Computed values

1. trigonal InAg<sub>2</sub>Ni [No. 156], at 6 GPa: RPBE cell volume per atom 17 Å³ per atom